We ran r2SCANh on KGeVCl$_6$ (space group P312, no. 149) and found that its theoretical widest band gap in the vicinity of the Fermi level is 2.722 eV, its theoretical gap between the highest occupied and lowest unoccupied levels is 0.823 eV and its maximum site-projected spin moment is 2.178 Bohr magnetons.
When a neutral magnesium antisite on the cadmium site (MgCd) in Mg$_2$CdZnTe$_4$ (space group Cm, no. 8) (32 atoms/cell) is calculated with PBEsol+D3(BJ), the theoretical widest band gap in the vicinity of the Fermi level is 1.522 eV and the theoretical gap between the highest occupied and lowest unoccupied levels is 1.522 eV.
When BaCaHf2O6 (space group Imm2) is calculated with hybrid DFT (HSE06), the theoretical widest band gap in the vicinity of the Fermi level is 5.698 eV and the theoretical gap between the highest occupied and lowest unoccupied levels is 5.698 eV.
We ran hybrid DFT (HSE06) on a phosphorus substitutional on oxygen (PO) (site 4 of 10) in BaTa$_6$O$_{16}$ (space group Amm2, no. 38) (1 of 32 replaced) and found that its theoretical widest band gap in the vicinity of the Fermi level is 1.919 eV, its theoretical gap between the highest occupied and lowest unoccupied levels is 1.919 eV, its net spin magnetisation per cell is 1 Bohr magnetons and its maximum site-projected spin moment is 0.491 Bohr magnetons.